Q: What does r2SCAN+D3(BJ) give for C12H12N2Te2 in P-1 ([001] axis strained uniaxially by +1.2%)?
A: The electron effective mass m* is 1.20 m₀.

Q: What does rev-vdW-DF2 give for CuGeOS in P4/nmm?
A: The reflectance R at λ = 589 nm is 8.417 %, the refractive index at 589 nm is 1.579, the Im(ñ) at 589 nm is 0.495, the refractive index at 193 nm is 1.777 and the Im(ñ) at 193 nm is 1.004.

Q: What does PET-MAD-S 1.6 (machine-learned potential) give for SrAuAl2Ge in I4mm (at p = 0.5 GPa)?
A: The volume per atom is 20.8 Å³/atom.

Task: estimate the SevenNet-0 (machine-learned potential) result for CsUF6 in R-3.
Answer: VRH shear modulus G 10.15 GPa, Hill-averaged Young's modulus 25.43 GPa, elastic modulus C11 48.84 GPa, elastic modulus C12 16.90 GPa, elastic modulus C13 5.91 GPa and elastic modulus C33 19.31 GPa

Q: What does HSEsol give for In2O3 in Cmc21 (+3% (001) biaxial strain, out-of-plane dimension fixed) (remark: doubtful)?
A: The harmonic average of the effective mass of holes over crystal directions is 3.291 m₀.

Task: estimate the MACE-MPA-0 (machine-learned potential) result for ScNiC2 in Amm2.
Answer: formation energy -0.38 eV/atom

Q: What does mBJ give for M'-LuTaO4 (under biaxial strain of +2% in the (100) plane)?
A: The harmonic average of the effective mass of holes over crystal directions is 2.401 m₀.

Task: estimate the LDA result for MgSn3C4N8 in R-3m (lattice parameters set to MgZn3C4N8 values).
Answer: near-Fermi-level density of states (DOS, window half-width ≈ 0.4 eV) 0.084 states/eV per atom

Task: estimate the SevenNet-0 (machine-learned potential) result for WCo4Ti5 in P4/mmm.
Answer: bulk modulus B 178 GPa

Task: estimate the PBEsol result for Ti2Ag in I4/mmm ([001] axis strained uniaxially by -2.25%).
Answer: near-Fermi-level density of states (DOS, window half-width ≈ 0.2 eV) 0.610 states/eV per atom and avg. Fermi velocity vF 3.542 10⁵ m/s

Task: estimate the r2SCAN+D3(BJ) result for V2S5 in P21/m.
Answer: ρ 3.102 g cm⁻³, average nearest-neighbor distance 2.151 Å, a 7.502 Å, b-axis lattice constant 4.465 Å, c 8.383 Å and conventional-cell β 91.94 deg
Measurements on V2S5 (phase not stated) find a density of 3 g/cm³ (288 to 298 K).

Task: estimate the evGW@r2SCAN result for C3H5NTe2 in P-1.
Answer: calculated min. direct gap 4.445 eV